Q: What does r2SCAN give for HfMoO$_4$ in #141?
A: The magnetization M is 0.3 μB/atom.

Q: What does r2SCAN give for a V$_\text{W}^{0}$ center in NbWCr$_2$ in #123 (32-atom simulation cell)?
A: The average outward relaxation of the first-neighbor shell around the defect is 0.015 Å and the maximum change in position of a host atom is 0.042 Å.